{"formula": "LaPd6Te2", "sg": "I4mm", "xc": "r2SCAN", "spectral position of the reflectivity minimum [nm]": 500, "reflectance at the dip [%]": 42}